Calculated properties

At the HSEsol level, AlLiSiSe4 (#82) shows a calculated band-gap energy of 3.75 eV.